## transition state in the aqueous cleavage of the Si-Si bond of Si(OH)3-SiH3 (a cluster model of silicon) by HF, no further explicit waters, etchant at 1 mol/L, direct path with no adduct; at this point: Si-F forms, Si-Si breaks and H transfer
ωB97M-V/SMD//B3LYP-D4 results
WBI(Si–Si_leaving): 0.36
central Si atomic charge (IAO): 1.77 e
q<sub>IAO</sub>(leaving Si): 0.51 e
Wiberg bond order of the Si–F bond being formed: 0.15

## Li<sub>2</sub>RhGa [F-43m], monocrystalline, zero surface specularity, mean over crystallographic orientations
RPBE + a Boltzmann size-effect model results
remark: not checked against measurements; its bulk resistivity comes from a calculation that missed its lab check
electrical resistivity at T = 295 K for a square cross-section interconnect line with 5 nm width: 27.8 uOhm cm
electrical resistivity at T = 295 K for a square cross-section interconnect line with 10 nm width: 18.1 uOhm cm
electrical resistivity at T = 295 K for a square cross-section interconnect line with 20 nm width: 13.2 uOhm cm
electrical resistivity at T = 295 K for a square cross-section interconnect line with 50 nm width: 10.3 uOhm cm